Simulation summary

We ran r2SCAN+rVV10 on monoclinic ZnFeAl2Te6 in P2 and found that its E_f is -0.36 eV/atom.